Computed values

## Y$_{6}$BiSb$_{2}$Se$_{3}$ (C2/m)
r²SCAN+rVV10 results
nearest neighbours (Y–Se): 2.92 Å
nearest neighbours (Y–Sb): 3.03 Å
nearest neighbours (Y–Bi): 3.07 Å